[vdW-DF-cx] ReO3-type WO3, -1.5% uniaxial strain along [001]: softest optical mode frequency at q = 0 (negative if unstable) = -280.4 cm⁻¹
[MACE-MPA-0 (machine-learned potential)] Zn3SSe2 in #119, -1% uniaxial strain along [001]: softest optical mode frequency at q = 0 (negative if unstable) = 65.15 cm⁻¹
[MACE-MPA-0 (machine-learned potential)] InCuO in P2/c (remark: doubtful: it relaxed to a cell whose proportions differ from the given one's by over 8%): softest optical mode frequency at q = 0 (negative if unstable) = 20.30 cm⁻¹
[PBEsol] TaSi5Ge6 in #5: softest optical mode frequency at q = 0 (negative if unstable) = 54.34 cm⁻¹